DFT results

When a KHBr2(1 0 0) slab (No. 140) (10.9 Å film) is calculated with DFT (r2SCAN), the valence band maximum below the vacuum level is 7.05 eV.
When a neutral Nb vacancy (14-fold site) in Nb4Ru5Zn (P4/mmm) (40-atom cell, from the pure elements) is calculated with BEEF-vdW (remark: doubtful: it includes the strain energy of another functional's geometry), the defect formation energy is 1.89 eV.
We ran DFT (PBEsol) on Cd substituting for Ge in Fe13Ge3 (Pm-3m) (1 in 6) and found that its substitution energy is 2.25 eV.
When GaIr2Ti (No. 139) is calculated with r²SCAN+SOC, the formation energy is -0.85 eV per atom.
When V2Se (No. 129) is calculated with r²SCAN+D3(BJ), the volume per atom is 15.5 Å³/atom.
We ran hybrid DFT (HSE06) on a ZnPdBaSb2(1 1 0) slab (No. 129) (7.1 Å film) and found that its vacuum work function is 3.89 eV.
We ran hybrid DFT (HSE06) on the (110) surface of Ti4CO (I41md) (7.4 Å film) and found that its vacuum work function is 3.20 eV.
When MoTa6 (No. 139) is calculated with hybrid DFT (HSE06), the computed electronic band gap is 0.00 eV.